Simulation summary

With r2SCAN+rVV10, we obtain for Al(iPr)3 adsorbed on bare Cu(111) (coverage 0.67 per nm², intact) a shortest adsorbate–surface Al–Cu distance of 2.56 Å, a shortest adsorbate–surface C–Cu distance of 2.16 Å, a largest change in Al-C bond length on adsorption of 0.318 Å, a largest change in C-H bond length on adsorption of 0.021 Å and a largest-magnitude change in C-C bond length on adsorption (signed) of -0.012 Å.